First-principles data

Q: What does optB88-vdW give for Mo3ReS8 in P-6m2 (under biaxial strain of +0.8% in the (0001) plane)?
A: The near-Fermi-level density of states (DOS, window half-width ≈ 0.4 eV) is 0.266 states/eV per atom.

Task: estimate the MACE-MPA-0 (machine-learned potential) result for GdCo2GeSi in I4mm (remark: without LO-TO splitting).
Answer: maximum zone-center phonon frequency (no LO-TO splitting) 355 1/cm

Task: estimate the vdW-DF-C09 result for MoZrN2 in P4/mmm (on the lattice of HfZrN2).
Answer: near-Fermi-level density of states (DOS, window half-width ≈ 0.2 eV) 0.748 states/eV per atom and Fermi velocity averaged over the Fermi surface 4.551 10⁵ m/s

Task: estimate the LDA result for Mg3CdO4 in Pm-3m (at 4.5 GPa).
Answer: average volume per atom 10 Å^3/atom

Task: estimate the PBE result for Li6SiWS8 in P-42m.
Answer: lattice parameter a 6.055 angstrom, unit-cell parameter c 11.93 angstrom, density 1.936 g/cm3 and average nearest-neighbor distance 2.279 angstrom

Task: estimate the PET-OMAD-S (machine-learned potential) result for ordered W0.75Mo0.25 in P2/m (under biaxial strain of -2.4% in the (100) plane).
Answer: E(ε) − E(0) 25.64 meV/atom and direction-averaged in-plane stress σip (positive for tension) -11.13 GPa

Task: estimate the LDA result for GaAl2 in P-3m1 (under biaxial strain of +2.4% in the (0001) plane) (remark: doubtful).
Answer: E(ε) − E(0) 3.710 meV/atom

Q: What does r2SCAN give for ordered TiTa1.5Nb1.5C2 in P3m1 (-0.5% uniaxial strain parallel to [0001])?
A: The average volume per atom is 14 Å^3/atom.

Q: What does PBEsol give for Nb2ZrMoO8 in Pmm2 (+3% uniaxial strain parallel to [010])?
A: The longest O bond length in the first coordination shell is 2.580 angstrom and the average lateral strain is -0.625 %.

Task: estimate the PBEsol result for a sheet of GeSb2Te4 (remark: doubtful).
Answer: electron affinity 4.7 eV

Task: estimate the PBE result for rock-salt PbTe.
Answer: E_f -0.4 eV per atom
In the lab, it shows a formation enthalpy of -70.7 kJ/mol (298 K).

Q: What does r2SCAN give for CuZr in Cm (under biaxial strain of +0.5% in the (001) plane)?
A: The longest Zr bond length in the first coordination shell is 3.360 angstrom and the lattice strain perpendicular to the (001) planes is -0.590 %.

Q: What does WC give for MoTi3V2N6 in Pmm2?
A: The theoretical energy band gap is 0.0 eV.

Task: estimate the PBE+D3(BJ) result for Hf3SSe5 in P3m1 (at a pressure of 4 GPa).
Answer: lowest zone-centre optic mode frequency (negative when imaginary) 29.90 1/cm

Task: estimate the AM05 result for GeSi2N4 in Pm (-1% uniaxial strain parallel to [001]).
Answer: hole effective mass mh* harmonically averaged over directions 1.191 m_e

Q: What does rev-vdW-DF2 give for Sb2ScAlO6 in Pmm2 (using the Sb2TiAlO6 cell parameters)?
A: The average nearest-neighbor distance is 1.942 angstrom and the average Sc-site bond length (5 nearest neighbors) is 2.015 angstrom.